Simulation summary

SrCuTeO6 (P-31c), +1.6% biaxial strain in the (0001) plane | PBEsol | DOS near E$_{F}$ (about ±0.4 eV) 0.509 states/eV per atom | strain energy 4.449 meV/atom | mean biaxial stress (tension positive) 3.465 GPa
tetragonal hafnium cobalt nickel germanide (Hf$_{4}$CoNi$_{3}$Ge$_{4}$) (I-42m, no. 121), (001) biaxial strain, ε$_{∥}$ = +2%, ε$_{⊥}$ = 0 | PBEsol | DOS near E$_{F}$ (about ±0.4 eV) 0.664 states/eV per atom | strain energy 12.68 meV/atom | mean biaxial stress (tension positive) 6.531 GPa
InBi (C2/m) | MS0 | DOS near E$_{F}$ (about ±0.4 eV) 0.425 states/eV per atom
monoclinic CrPS$_{2}$ (C2/m, no. 12) | r²SCAN | DOS near E$_{F}$ (about ±0.4 eV) 0.266 states/eV per atom | largest on-site spin moment 2.778 Bohr magnetons
rhombohedral Nb-Fe compound Nb$_{6}$Fe$_{7}$ (R-3m, no. 166), under an applied pressure of 2 GPa | HSE06 | DOS near E$_{F}$ (about ±0.4 eV) 0.603 states/eV per atom | degree of spin polarisation around E$_{F}$ 24.72 % | largest on-site spin moment 2.919 Bohr magnetons
hexagonal zirconium cobalt silicide (ZrCo$_{6}$Si$_{6}$) (P6/mmm, no. 191), shear strain of +1.12% between the [1-100] and [0001] directions | PBEsol+SOC | DOS near E$_{F}$ (about ±0.4 eV) 0.645 states/eV per atom
orthorhombic ordered Ti$_{0.75}$Hf$_{0.25}$Mn (Fmmm, no. 69), in the Ti$_{3}$TaMn$_{4}$ lattice | r²SCAN (remark: doubtful: the average over energy may be far from the value at the Fermi level itself, and can even change the other way) | DOS near E$_{F}$ (about ±0.4 eV) 1.268 states/eV per atom
monoclinic cerium tungsten oxide (CeWO$_{4}$) (C2/c, no. 15) | PBEsol | DOS near E$_{F}$ (about ±0.4 eV) 1.448 states/eV per atom | degree of spin polarisation around E$_{F}$ 45.23 % | largest on-site spin moment 0.551 Bohr magnetons
orthorhombic Fe-Co-Pt-Ni compound Fe$_{3}$CoPtNi$_{7}$ (Pmmm, no. 47) | r²SCAN | DOS near E$_{F}$ (about ±0.4 eV) 0.564 states/eV per atom | degree of spin polarisation around E$_{F}$ -50.45 % | largest on-site spin moment 3.140 Bohr magnetons
orthorhombic Ti-Nb compound TiNb$_{11}$ (Immm, no. 71), under an applied pressure of 4 GPa | PBEsol | DOS near E$_{F}$ (about ±0.4 eV) 1.399 states/eV per atom
orthorhombic Ru-Pd-Al-Ga compound Ru$_{3}$Pd$_{3}$Al$_{5}$Ga (Cmm2, no. 35) | PBEsol | DOS near E$_{F}$ (about ±0.4 eV) 0.248 states/eV per atom
orthorhombic HfZrTi$_{2}$Nb$_{4}$Ge$_{4}$ (Amm2, no. 38), +2% axial strain along [100] at fixed cross-section | PBEsol | DOS near E$_{F}$ (about ±0.4 eV) 0.571 states/eV per atom | strain energy 6.079 meV/atom | σ (uniaxial, tension positive) 5.838 GPa
TaNb5As6 (Amm2) | optB88-vdW | DOS near E$_{F}$ (about ±0.4 eV) 0.326 states/eV per atom
orthorhombic Ti-Nb-Fe-Ru compound Ti$_{6}$Nb$_{3}$FeRu$_{2}$ (Cmmm, no. 65), [100] axis strained uniaxially by -4.5% | HISS | DOS near E$_{F}$ (about ±0.4 eV) 0.512 states/eV per atom
tetragonal Y-Sn compound YSn$_{3}$ (P4/mmm, no. 123) | r²SCAN | DOS near E$_{F}$ (about ±0.4 eV) 0.475 states/eV per atom | highest Gamma-point phonon wavenumber of the calculated cell 148.0 cm-1
orthorhombic Li-Mg-Cu-Al compound LiMgCu$_{12}$Al$_{2}$ (Imm2, no. 44), (010) plane strained biaxially by -1.6% | r²SCAN | DOS near E$_{F}$ (about ±0.4 eV) 0.248 states/eV per atom | strain energy 6.114 meV/atom | mean biaxial stress (tension positive) -5.057 GPa
trigonal tantalum niobium molybdenum carbide (Ta$_{3}$Nb$_{2}$MoC$_{6}$) (P3m1, no. 156) | LDA | DOS near E$_{F}$ (about ±0.4 eV) 0.396 states/eV per atom
monoclinic copper bismuth telluride (CuBiTe) (C2/c, no. 15) | BEEF-vdW | DOS near E$_{F}$ (about ±0.4 eV) 0.278 states/eV per atom
orthorhombic palladium germanide (Pd$_{5}$Ge) (Cmme, no. 67) | WC | DOS near E$_{F}$ (about ±0.4 eV) 0.819 states/eV per atom
rhombohedral scandium zirconium nitride (Sc$_{8}$ZrN$_{6}$) (R-3, no. 148), under an applied pressure of 4.5 GPa | PBEsol | DOS near E$_{F}$ (about ±0.4 eV) 0.348 states/eV per atom
cubic Nb-Co-Ag compound NbCo$_{2}$Ag (Pm-3m, no. 221) | PBEsol | DOS near E$_{F}$ (about ±0.4 eV) 0.802 states/eV per atom | Hill shear modulus 56.25 GPa | polycrystalline Young's modulus (Hill) 153.8 GPa | total-energy difference E − E(ordered Fm-3m) -4.116 meV/atom | ν$_{H}$ 0.367 | longitudinal acoustic velocity (polycrystalline average) 5.227 km s⁻¹
cubic Li-Nb-Ir-Al compound LiNbIrAl (P-43m, no. 215) | SCAN | DOS near E$_{F}$ (about ±0.4 eV) 0.325 states/eV per atom
C12H12Br2Cl2AuN2 (P-1) | HSE06+D3(BJ) | DOS near E$_{F}$ (about ±0.4 eV) 0.091 states/eV per atom
orthorhombic Pt-Ga compound Pt$_{5}$Ga$_{3}$ (Pbam, no. 55), [001] axis strained uniaxially by -2% | PBEsol | DOS near E$_{F}$ (about ±0.4 eV) 0.289 states/eV per atom | strain energy 2.398 meV/atom | σ (uniaxial, tension positive) -2.561 GPa